Relaxed structures from a DFT study of HI adsorbed on Ir(111) precovered with 1.9 (EtCp) per nm²

They can include metastable forms and reference structures, such as a clean host or a free molecule. Learned potentials proposed many of the starting structures, and made any amorphous part.

A slab (C21H28IIr150), relaxed in rev-vdW-DF2 with the first 100 atoms held:
200
Lattice="13.643 0 0 -6.8215 11.8152 0 0 0 30" pbc="T T F"
Ir 1.364 0.788 6
Ir 4.093 0.788 6
Ir 6.821 0.788 6
Ir 9.55 0.788 6
Ir 12.279 0.788 6
Ir 0 3.151 6
Ir 2.729 3.151 6
Ir 5.457 3.151 6
Ir 8.186 3.151 6
Ir 10.914 3.151 6
Ir -1.364 5.514 6
Ir 1.364 5.514 6
Ir 4.093 5.514 6
Ir 6.822 5.514 6
Ir 9.55 5.514 6
Ir -2.729 7.877 6
Ir 0 7.877 6
Ir 2.729 7.877 6
Ir 5.457 7.877 6
Ir 8.186 7.877 6
Ir -4.093 10.24 6
Ir -1.364 10.24 6
Ir 1.364 10.24 6
Ir 4.093 10.24 6
Ir 6.822 10.24 6
Ir 0 0 8.228
Ir 2.729 0 8.228
Ir 5.457 0 8.228
Ir 8.186 0 8.228
Ir 10.914 0 8.228
Ir -1.364 2.363 8.228
Ir 1.364 2.363 8.228
Ir 4.093 2.363 8.228
Ir 6.822 2.363 8.228
Ir 9.55 2.363 8.228
Ir -2.729 4.726 8.228
Ir 0 4.726 8.228
Ir 2.729 4.726 8.228
Ir 5.457 4.726 8.228
Ir 8.186 4.726 8.228
Ir -4.093 7.089 8.228
Ir -1.364 7.089 8.228
Ir 1.364 7.089 8.228
Ir 4.093 7.089 8.228
Ir 6.821 7.089 8.228
Ir -5.457 9.452 8.228
Ir -2.729 9.452 8.228
Ir 0 9.452 8.228
Ir 2.729 9.452 8.228
Ir 5.457 9.452 8.228
Ir 0 1.575 10.456
Ir 2.729 1.575 10.456
Ir 5.457 1.575 10.456
Ir 8.186 1.575 10.456
Ir 10.914 1.575 10.456
Ir -1.364 3.938 10.456
Ir 1.364 3.938 10.456
Ir 4.093 3.938 10.456
Ir 6.822 3.938 10.456
Ir 9.55 3.938 10.456
Ir -2.729 6.301 10.456
Ir 0 6.301 10.456
Ir 2.729 6.301 10.456
Ir 5.457 6.301 10.456
Ir 8.186 6.301 10.456
Ir -4.093 8.665 10.456
Ir -1.364 8.665 10.456
Ir 1.364 8.665 10.456
Ir 4.093 8.665 10.456
Ir 6.821 8.665 10.456
Ir -5.457 11.027 10.456
Ir -2.729 11.027 10.456
Ir 0 11.027 10.456
Ir 2.729 11.027 10.456
Ir 5.457 11.027 10.456
Ir 1.364 0.788 12.684
Ir 4.093 0.788 12.684
Ir 6.821 0.788 12.684
Ir 9.55 0.788 12.684
Ir 12.279 0.788 12.684
Ir 0 3.151 12.684
Ir 2.729 3.151 12.684
Ir 5.457 3.151 12.684
Ir 8.186 3.151 12.684
Ir 10.914 3.151 12.684
Ir -1.364 5.514 12.684
Ir 1.364 5.514 12.684
Ir 4.093 5.514 12.684
Ir 6.822 5.514 12.684
Ir 9.55 5.514 12.684
Ir -2.729 7.877 12.684
Ir 0 7.877 12.684
Ir 2.729 7.877 12.684
Ir 5.457 7.877 12.684
Ir 8.186 7.877 12.684
Ir -4.093 10.24 12.684
Ir -1.364 10.24 12.684
Ir 1.364 10.24 12.684
Ir 4.093 10.24 12.684
Ir 6.822 10.24 12.684
Ir -1.363 2.376 14.909
Ir 1.363 2.36 14.891
Ir 4.1 2.353 14.896
Ir 6.825 2.352 14.895
Ir 9.551 2.37 14.907
Ir -2.728 4.727 14.915
Ir -0.016 4.718 14.899
Ir 2.73 4.725 14.894
Ir 5.463 4.726 14.893
Ir 8.197 4.724 14.901
Ir -4.077 7.087 14.912
Ir -1.379 7.083 14.91
Ir 1.363 7.093 14.893
Ir 4.098 7.106 14.9
Ir 6.824 7.104 14.907
Ir 2.743 9.447 14.907
Ir 5.461 9.449 14.917
Ir 8.176 9.439 14.914
Ir -2.725 9.466 14.908
Ir -0.002 9.474 14.913
Ir -4.082 11.8 14.915
Ir -1.362 11.809 14.912
Ir 1.355 11.802 14.915
Ir 4.101 11.811 14.906
Ir 6.815 11.806 14.903
Ir 2.7 1.593 17.049
Ir 0.034 6.319 17.044
Ir 5.456 6.261 17.042
Ir 8.172 6.306 17.048
Ir 0.014 1.579 17.068
Ir 5.455 1.607 17.129
Ir 8.209 1.578 17.059
Ir 10.914 1.551 17.055
Ir 1.381 3.929 17.072
Ir 4.091 3.947 17.077
Ir 6.812 3.944 17.065
Ir 2.708 6.291 17.073
Ir -1.365 8.65 17.051
Ir 1.367 8.642 17.061
Ir -4.094 8.663 17.069
Ir -5.444 11.036 17.057
Ir 2.716 11.036 17.055
Ir 9.516 3.918 17.172
Ir 5.462 11.061 17.178
Ir -1.347 3.919 17.262
Ir -2.742 6.318 17.278
Ir 4.066 8.655 17.264
Ir 6.844 8.661 17.279
Ir -2.747 11.026 17.277
Ir 0.023 11.021 17.308
C 5.437 1.071 19.185
C 11.431 3.643 19.248
C 10.029 4.193 19.232
C 5.468 10.464 19.236
C 4.257 0.157 19.267
C 6.623 0.17 19.284
C -1.251 4.711 19.304
C 10.235 5.684 19.276
C -2.004 5.995 19.313
C 4.698 8.169 19.304
C 6.186 8.157 19.31
C 4.276 9.543 19.252
C 6.642 9.521 19.278
C -2.113 10.608 19.326
C -0.613 10.606 19.37
H -0.03 1.236 19.513
H 7.132 3.988 19.501
H 3.297 0.503 19.656
H 7.574 0.524 19.689
H 11.62 2.65 19.66
H -0.254 4.624 19.739
H 9.47 6.346 19.686
H 6.746 7.327 19.743
H 4.116 7.356 19.74
H 7.602 9.837 19.692
H 3.329 9.895 19.666
H 5.422 1.976 19.805
H -1.588 6.896 19.763
H -0.13 8.559 19.824
H -2.687 9.795 19.774
H 1.207 9.684 20.007
H 11.321 0.343 20.117
H 9.073 2.481 20.085
C 0.125 9.57 20.182
C 9.125 3.566 20.292
I 2.919 4.3 20.299
C 5.406 11.554 20.306
C -0.2 0.649 20.439
C 7.717 4.13 20.432
H 0.725 0.082 20.629
H 7.721 5.21 20.649
H 7.176 3.628 21.249
H -0.332 1.36 21.269
H 9.646 3.671 21.266
H 5.24 11.044 21.278
C -0.185 9.701 21.68
H -1.258 9.56 21.882
H 2.984 4.237 21.968
H 0.099 10.695 22.056
H 0.368 8.945 22.256

A slab (C21H28IIr150), relaxed in rev-vdW-DF2 with the first 100 atoms held:
200
Lattice="13.643 0 0 -6.8215 11.8152 0 0 0 30" pbc="T T F"
Ir 1.364 0.788 6
Ir 4.093 0.788 6
Ir 6.821 0.788 6
Ir 9.55 0.788 6
Ir 12.279 0.788 6
Ir 0 3.151 6
Ir 2.729 3.151 6
Ir 5.457 3.151 6
Ir 8.186 3.151 6
Ir 10.914 3.151 6
Ir -1.364 5.514 6
Ir 1.364 5.514 6
Ir 4.093 5.514 6
Ir 6.822 5.514 6
Ir 9.55 5.514 6
Ir -2.729 7.877 6
Ir 0 7.877 6
Ir 2.729 7.877 6
Ir 5.457 7.877 6
Ir 8.186 7.877 6
Ir -4.093 10.24 6
Ir -1.364 10.24 6
Ir 1.364 10.24 6
Ir 4.093 10.24 6
Ir 6.822 10.24 6
Ir 0 0 8.228
Ir 2.729 0 8.228
Ir 5.457 0 8.228
Ir 8.186 0 8.228
Ir 10.914 0 8.228
Ir -1.364 2.363 8.228
Ir 1.364 2.363 8.228
Ir 4.093 2.363 8.228
Ir 6.822 2.363 8.228
Ir 9.55 2.363 8.228
Ir -2.729 4.726 8.228
Ir 0 4.726 8.228
Ir 2.729 4.726 8.228
Ir 5.457 4.726 8.228
Ir 8.186 4.726 8.228
Ir -4.093 7.089 8.228
Ir -1.364 7.089 8.228
Ir 1.364 7.089 8.228
Ir 4.093 7.089 8.228
Ir 6.821 7.089 8.228
Ir -5.457 9.452 8.228
Ir -2.729 9.452 8.228
Ir 0 9.452 8.228
Ir 2.729 9.452 8.228
Ir 5.457 9.452 8.228
Ir 0 1.575 10.456
Ir 2.729 1.575 10.456
Ir 5.457 1.575 10.456
Ir 8.186 1.575 10.456
Ir 10.914 1.575 10.456
Ir -1.364 3.938 10.456
Ir 1.364 3.938 10.456
Ir 4.093 3.938 10.456
Ir 6.822 3.938 10.456
Ir 9.55 3.938 10.456
Ir -2.729 6.301 10.456
Ir 0 6.301 10.456
Ir 2.729 6.301 10.456
Ir 5.457 6.301 10.456
Ir 8.186 6.301 10.456
Ir -4.093 8.665 10.456
Ir -1.364 8.665 10.456
Ir 1.364 8.665 10.456
Ir 4.093 8.665 10.456
Ir 6.821 8.665 10.456
Ir -5.457 11.027 10.456
Ir -2.729 11.027 10.456
Ir 0 11.027 10.456
Ir 2.729 11.027 10.456
Ir 5.457 11.027 10.456
Ir 1.364 0.788 12.684
Ir 4.093 0.788 12.684
Ir 6.821 0.788 12.684
Ir 9.55 0.788 12.684
Ir 12.279 0.788 12.684
Ir 0 3.151 12.684
Ir 2.729 3.151 12.684
Ir 5.457 3.151 12.684
Ir 8.186 3.151 12.684
Ir 10.914 3.151 12.684
Ir -1.364 5.514 12.684
Ir 1.364 5.514 12.684
Ir 4.093 5.514 12.684
Ir 6.822 5.514 12.684
Ir 9.55 5.514 12.684
Ir -2.729 7.877 12.684
Ir 0 7.877 12.684
Ir 2.729 7.877 12.684
Ir 5.457 7.877 12.684
Ir 8.186 7.877 12.684
Ir -4.093 10.24 12.684
Ir -1.364 10.24 12.684
Ir 1.364 10.24 12.684
Ir 4.093 10.24 12.684
Ir 6.822 10.24 12.684
Ir 0.001 0.014 14.902
Ir 2.737 0.015 14.915
Ir 8.188 0 14.914
Ir -1.358 2.364 14.906
Ir 1.368 2.364 14.913
Ir 4.082 2.355 14.91
Ir 6.838 2.356 14.914
Ir 9.539 2.351 14.905
Ir -2.724 4.737 14.911
Ir 0.014 4.732 14.927
Ir 2.711 4.715 14.904
Ir 5.452 4.723 14.901
Ir 8.196 4.721 14.88
Ir -4.065 7.078 14.909
Ir -1.364 7.091 14.914
Ir 1.352 7.085 14.904
Ir 4.084 7.089 14.892
Ir 6.825 7.091 14.886
Ir -2.707 9.441 14.908
Ir -5.452 9.455 14.898
Ir -0.009 9.454 14.933
Ir 2.725 9.471 14.918
Ir 5.453 9.457 14.884
Ir -1.357 11.81 14.898
Ir 4.075 11.808 14.906
Ir 5.449 1.584 17.047
Ir 10.937 1.582 17.044
Ir -1.398 3.917 17.04
Ir 4.124 3.965 17.05
Ir 1.404 8.645 17.045
Ir -4.126 8.679 17.045
Ir 6.821 3.965 17.076
Ir 9.529 3.955 17.065
Ir 0.017 6.307 17.136
Ir 2.745 6.317 17.068
Ir 5.46 6.313 17.087
Ir 8.162 6.297 17.058
Ir 4.113 8.654 17.076
Ir 6.818 8.661 17.073
Ir -5.466 10.985 17.059
Ir -2.724 11.03 17.064
Ir -0.016 11.04 17.137
Ir 5.469 11.002 17.069
Ir -0.023 1.551 17.157
Ir 2.753 1.545 17.266
Ir 8.18 1.62 17.294
Ir 1.367 3.945 17.261
Ir -2.769 6.281 17.298
Ir -1.379 8.678 17.283
Ir 2.753 11.02 17.289
C 0.504 1.808 19.213
C -0.487 6.569 19.187
C 0.473 11.313 19.19
C 9.629 0.028 19.325
C 7.471 0.978 19.278
C 1.904 1.261 19.257
C 2.857 2.336 19.306
C 0.7 3.297 19.253
C 2.101 3.619 19.305
C -1.864 5.99 19.276
C -0.695 8.046 19.272
C -2.102 8.336 19.324
C 1.864 10.76 19.278
C 8.869 1.321 19.36
C -2.852 7.038 19.361
H 2.097 0.264 19.659
H 6.685 1.625 19.676
H 3.854 2.265 19.742
H -0.077 3.938 19.671
H 2.517 4.526 19.747
H -2.046 4.993 19.687
H 0.076 8.696 19.685
H 2.074 9.772 19.692
H 10.376 2.797 19.78
H 0.294 6.143 19.831
H -2.527 9.238 19.769
H -0.3 10.871 19.833
H 3.799 11.758 19.771
H 9.02 5.957 19.9
H 8.811 7.708 19.866
H 13.07 0.137 20.022
H 12.171 1.659 20.028
H 8.713 3.369 19.952
C 9.374 2.509 20.146
C -0.478 1.22 20.216
C 9.514 6.909 20.156
I 5.851 4.867 20.341
C -0.062 1.467 21.672
C 9.422 2.214 21.651
C -3.855 6.965 21.665
H 0.919 1.018 21.891
H 10.093 1.371 21.878
H 0.006 2.543 21.894
H 8.421 1.963 22.034
H 5.908 4.767 22.006
H -3.186 6.148 21.977
H -3.382 7.916 21.954
H 9.787 3.093 22.204
H 8.847 6.871 22.228
H 12.85 1.026 22.367

A slab (C21H28IIr150), relaxed in rev-vdW-DF2 with the first 100 atoms held:
200
Lattice="13.643 0 0 -6.8215 11.8152 0 0 0 30" pbc="T T F"
Ir 1.364 0.788 6
Ir 4.093 0.788 6
Ir 6.821 0.788 6
Ir 9.55 0.788 6
Ir 12.279 0.788 6
Ir 0 3.151 6
Ir 2.729 3.151 6
Ir 5.457 3.151 6
Ir 8.186 3.151 6
Ir 10.914 3.151 6
Ir -1.364 5.514 6
Ir 1.364 5.514 6
Ir 4.093 5.514 6
Ir 6.822 5.514 6
Ir 9.55 5.514 6
Ir -2.729 7.877 6
Ir 0 7.877 6
Ir 2.729 7.877 6
Ir 5.457 7.877 6
Ir 8.186 7.877 6
Ir -4.093 10.24 6
Ir -1.364 10.24 6
Ir 1.364 10.24 6
Ir 4.093 10.24 6
Ir 6.822 10.24 6
Ir 0 0 8.228
Ir 2.729 0 8.228
Ir 5.457 0 8.228
Ir 8.186 0 8.228
Ir 10.914 0 8.228
Ir -1.364 2.363 8.228
Ir 1.364 2.363 8.228
Ir 4.093 2.363 8.228
Ir 6.822 2.363 8.228
Ir 9.55 2.363 8.228
Ir -2.729 4.726 8.228
Ir 0 4.726 8.228
Ir 2.729 4.726 8.228
Ir 5.457 4.726 8.228
Ir 8.186 4.726 8.228
Ir -4.093 7.089 8.228
Ir -1.364 7.089 8.228
Ir 1.364 7.089 8.228
Ir 4.093 7.089 8.228
Ir 6.821 7.089 8.228
Ir -5.457 9.452 8.228
Ir -2.729 9.452 8.228
Ir 0 9.452 8.228
Ir 2.729 9.452 8.228
Ir 5.457 9.452 8.228
Ir 0 1.575 10.456
Ir 2.729 1.575 10.456
Ir 5.457 1.575 10.456
Ir 8.186 1.575 10.456
Ir 10.914 1.575 10.456
Ir -1.364 3.938 10.456
Ir 1.364 3.938 10.456
Ir 4.093 3.938 10.456
Ir 6.822 3.938 10.456
Ir 9.55 3.938 10.456
Ir -2.729 6.301 10.456
Ir 0 6.301 10.456
Ir 2.729 6.301 10.456
Ir 5.457 6.301 10.456
Ir 8.186 6.301 10.456
Ir -4.093 8.665 10.456
Ir -1.364 8.665 10.456
Ir 1.364 8.665 10.456
Ir 4.093 8.665 10.456
Ir 6.821 8.665 10.456
Ir -5.457 11.027 10.456
Ir -2.729 11.027 10.456
Ir 0 11.027 10.456
Ir 2.729 11.027 10.456
Ir 5.457 11.027 10.456
Ir 1.364 0.788 12.684
Ir 4.093 0.788 12.684
Ir 6.821 0.788 12.684
Ir 9.55 0.788 12.684
Ir 12.279 0.788 12.684
Ir 0 3.151 12.684
Ir 2.729 3.151 12.684
Ir 5.457 3.151 12.684
Ir 8.186 3.151 12.684
Ir 10.914 3.151 12.684
Ir -1.364 5.514 12.684
Ir 1.364 5.514 12.684
Ir 4.093 5.514 12.684
Ir 6.822 5.514 12.684
Ir 9.55 5.514 12.684
Ir -2.729 7.877 12.684
Ir 0 7.877 12.684
Ir 2.729 7.877 12.684
Ir 5.457 7.877 12.684
Ir 8.186 7.877 12.684
Ir -4.093 10.24 12.684
Ir -1.364 10.24 12.684
Ir 1.364 10.24 12.684
Ir 4.093 10.24 12.684
Ir 6.822 10.24 12.684
Ir 2.73 0.002 14.914
Ir -1.362 2.376 14.899
Ir 1.376 2.363 14.907
Ir 4.077 2.357 14.91
Ir 6.817 2.364 14.888
Ir 9.555 2.374 14.899
Ir -0.015 4.713 14.914
Ir 2.732 4.739 14.904
Ir 5.454 4.744 14.903
Ir 8.197 4.719 14.902
Ir 10.916 4.72 14.914
Ir -4.088 7.085 14.9
Ir -1.374 7.083 14.903
Ir 1.375 7.077 14.908
Ir 4.094 7.083 14.912
Ir 6.809 7.075 14.916
Ir 5.457 9.443 14.895
Ir -5.453 9.459 14.901
Ir -2.726 9.473 14.912
Ir 0.001 9.451 14.887
Ir 2.738 9.452 14.919
Ir -6.815 11.812 14.901
Ir -1.383 11.809 14.898
Ir 1.365 11.812 14.902
Ir 4.088 11.809 14.911
Ir -0.016 1.581 17.047
Ir 5.487 1.59 17.044
Ir 10.927 1.552 17.04
Ir 4.097 3.929 17.046
Ir 8.179 6.307 17.047
Ir 1.325 8.67 17.046
Ir 8.152 1.587 17.062
Ir 1.36 3.936 17.061
Ir 6.82 3.918 17.061
Ir 0.008 6.317 17.051
Ir -4.092 8.642 17.05
Ir -1.352 8.67 17.071
Ir 4.115 8.679 17.144
Ir 6.843 8.678 17.052
Ir -0.005 11.014 17.074
Ir 2.733 11.038 17.144
Ir 5.463 11.032 17.073
Ir -2.724 6.324 17.17
Ir -5.473 11.009 17.163
Ir 2.717 1.601 17.255
Ir -1.338 3.943 17.305
Ir 9.517 3.928 17.258
Ir 2.705 6.3 17.269
Ir 5.491 6.303 17.306
Ir -2.713 11.001 17.328
C -2.742 5.688 19.206
C 4.117 8.084 19.192
C -4.954 11.335 19.202
C 4.191 0.076 19.332
C 2.022 1.007 19.255
C 3.418 1.347 19.299
C 10.116 3.422 19.297
C 11.603 3.401 19.313
C -1.558 4.761 19.325
C 9.701 4.798 19.266
C 3.319 5.826 19.308
C 4.807 5.798 19.325
C 2.909 7.206 19.264
C 5.295 7.155 19.322
C -3.556 10.785 19.355
H 1.228 1.649 19.641
H -1.368 8.884 19.585
H 3.819 2.266 19.73
H 9.524 2.612 19.724
H 8.747 5.145 19.666
H 0.009 6.172 19.724
H 1.961 7.574 19.663
H 6.885 8.561 19.652
H -3.887 8.685 19.668
H 5.191 0.04 19.767
H 12.152 2.565 19.754
H 2.728 5.024 19.752
H 5.357 4.963 19.767
H 4.128 8.972 19.836
I 2.089 11.265 19.788
H 0.486 4.477 19.897
H -2.745 6.568 19.862
H 7.338 6.877 19.917
H -5.723 10.896 19.854
C -0.334 5.187 20.098
C 6.523 7.602 20.076
C -3.369 9.527 20.174
C -1.933 9.142 20.503
H 3.472 11.097 20.752
H -1.395 9.962 21.004
H -3.925 9.695 21.119
H -1.908 8.27 21.174
C -0.615 5.262 21.605
C 6.241 7.768 21.575
H -1.43 5.966 21.828
H 5.459 8.52 21.757
H -0.905 4.277 22
H 5.906 6.819 22.021
H 7.15 8.091 22.105
H 0.28 5.599 22.15

A slab (C21H28IIr150), relaxed in rev-vdW-DF2 with the first 100 atoms held:
200
Lattice="13.643 0 0 -6.8215 11.8152 0 0 0 30" pbc="T T F"
Ir 1.364 0.788 6
Ir 4.093 0.788 6
Ir 6.821 0.788 6
Ir 9.55 0.788 6
Ir 12.279 0.788 6
Ir 0 3.151 6
Ir 2.729 3.151 6
Ir 5.457 3.151 6
Ir 8.186 3.151 6
Ir 10.914 3.151 6
Ir -1.364 5.514 6
Ir 1.364 5.514 6
Ir 4.093 5.514 6
Ir 6.822 5.514 6
Ir 9.55 5.514 6
Ir -2.729 7.877 6
Ir 0 7.877 6
Ir 2.729 7.877 6
Ir 5.457 7.877 6
Ir 8.186 7.877 6
Ir -4.093 10.24 6
Ir -1.364 10.24 6
Ir 1.364 10.24 6
Ir 4.093 10.24 6
Ir 6.822 10.24 6
Ir 0 0 8.228
Ir 2.729 0 8.228
Ir 5.457 0 8.228
Ir 8.186 0 8.228
Ir 10.914 0 8.228
Ir -1.364 2.363 8.228
Ir 1.364 2.363 8.228
Ir 4.093 2.363 8.228
Ir 6.822 2.363 8.228
Ir 9.55 2.363 8.228
Ir -2.729 4.726 8.228
Ir 0 4.726 8.228
Ir 2.729 4.726 8.228
Ir 5.457 4.726 8.228
Ir 8.186 4.726 8.228
Ir -4.093 7.089 8.228
Ir -1.364 7.089 8.228
Ir 1.364 7.089 8.228
Ir 4.093 7.089 8.228
Ir 6.821 7.089 8.228
Ir -5.457 9.452 8.228
Ir -2.729 9.452 8.228
Ir 0 9.452 8.228
Ir 2.729 9.452 8.228
Ir 5.457 9.452 8.228
Ir 0 1.575 10.456
Ir 2.729 1.575 10.456
Ir 5.457 1.575 10.456
Ir 8.186 1.575 10.456
Ir 10.914 1.575 10.456
Ir -1.364 3.938 10.456
Ir 1.364 3.938 10.456
Ir 4.093 3.938 10.456
Ir 6.822 3.938 10.456
Ir 9.55 3.938 10.456
Ir -2.729 6.301 10.456
Ir 0 6.301 10.456
Ir 2.729 6.301 10.456
Ir 5.457 6.301 10.456
Ir 8.186 6.301 10.456
Ir -4.093 8.665 10.456
Ir -1.364 8.665 10.456
Ir 1.364 8.665 10.456
Ir 4.093 8.665 10.456
Ir 6.821 8.665 10.456
Ir -5.457 11.027 10.456
Ir -2.729 11.027 10.456
Ir 0 11.027 10.456
Ir 2.729 11.027 10.456
Ir 5.457 11.027 10.456
Ir 1.364 0.788 12.684
Ir 4.093 0.788 12.684
Ir 6.821 0.788 12.684
Ir 9.55 0.788 12.684
Ir 12.279 0.788 12.684
Ir 0 3.151 12.684
Ir 2.729 3.151 12.684
Ir 5.457 3.151 12.684
Ir 8.186 3.151 12.684
Ir 10.914 3.151 12.684
Ir -1.364 5.514 12.684
Ir 1.364 5.514 12.684
Ir 4.093 5.514 12.684
Ir 6.822 5.514 12.684
Ir 9.55 5.514 12.684
Ir -2.729 7.877 12.684
Ir 0 7.877 12.684
Ir 2.729 7.877 12.684
Ir 5.457 7.877 12.684
Ir 8.186 7.877 12.684
Ir -4.093 10.24 12.684
Ir -1.364 10.24 12.684
Ir 1.364 10.24 12.684
Ir 4.093 10.24 12.684
Ir 6.822 10.24 12.684
Ir -1.359 2.377 14.905
Ir 1.361 2.381 14.905
Ir 4.086 2.365 14.883
Ir 6.822 2.36 14.884
Ir 9.559 2.357 14.88
Ir -2.714 4.715 14.918
Ir 0.001 4.723 14.914
Ir 2.712 4.72 14.917
Ir 5.454 4.734 14.891
Ir 8.187 4.733 14.903
Ir -4.092 7.103 14.91
Ir -1.357 7.084 14.897
Ir 1.357 7.094 14.933
Ir 4.09 7.102 14.904
Ir 6.823 7.11 14.904
Ir -2.742 9.435 14.918
Ir 0.019 9.439 14.907
Ir 5.456 9.438 14.925
Ir 8.186 9.448 14.915
Ir 2.725 9.451 14.914
Ir -4.105 11.807 14.9
Ir -1.363 11.81 14.895
Ir 1.387 11.798 14.906
Ir 4.084 11.805 14.912
Ir 6.823 11.81 14.906
Ir 0.004 1.552 17.045
Ir 2.766 6.277 17.044
Ir -0.03 11.049 17.041
Ir 5.456 11.067 17.039
Ir 2.757 1.577 17.068
Ir 5.46 1.583 17.072
Ir 8.177 1.598 17.057
Ir 10.888 1.584 17.065
Ir 4.113 3.927 17.074
Ir 6.815 3.933 17.087
Ir 9.528 3.926 17.077
Ir -2.741 6.308 17.051
Ir -0.022 6.305 17.142
Ir 5.452 6.279 17.067
Ir 8.181 6.265 17.051
Ir 4.094 8.649 17.137
Ir -1.365 8.654 17.063
Ir -2.698 11.06 17.053
Ir -5.442 11.058 17.155
Ir -1.404 3.918 17.297
Ir 1.388 3.922 17.283
Ir -4.053 8.667 17.301
Ir 1.341 8.667 17.28
Ir 6.815 8.659 17.253
Ir 2.722 11.072 17.301
C -0.012 5.728 19.193
C 3.608 8.955 19.188
C -5.424 10.448 19.198
C 0.729 3.451 19.319
C -1.194 4.816 19.284
C 1.176 4.817 19.274
C 7.421 8.187 19.303
C 8.908 8.161 19.323
C 2.228 8.387 19.269
C -4.245 9.517 19.324
C 1.266 9.454 19.32
C 7.015 9.565 19.257
C 3.41 10.436 19.28
C -0.768 3.44 19.358
C 2.005 10.757 19.36
H 2.135 5.141 19.683
H -2.149 5.158 19.694
H 2.056 7.393 19.68
H 6.832 7.377 19.736
H 6.07 9.93 19.657
H -2.629 10.898 19.666
H 4.175 11.097 19.698
H 7.248 0.323 19.834
H 12.519 1.381 19.84
H 1.309 2.637 19.759
H -0.023 6.614 19.842
H -4.191 7.323 19.766
H 4.367 8.495 19.835
H 0.273 9.364 19.766
H -5.425 11.338 19.842
H 8.869 1.009 19.93
H 11.073 2.403 19.885
H -2.21 9.195 19.901
C 12.145 2.376 20.143
C -3.007 9.94 20.075
C 8.281 0.104 20.154
I 8.315 4.285 20.343
C -3.281 10.087 21.578
C -1.318 2.573 21.654
C 1.494 11.63 21.662
H -4.049 10.849 21.774
H -0.255 2.544 21.941
H 0.888 10.747 21.917
H -1.728 3.542 21.975
H 8.444 4.274 22.007
H -3.63 9.136 22.01
H 2.523 11.443 22.007
H -2.366 10.389 22.108
H 7.917 0.672 22.224
H 11.803 1.782 22.213
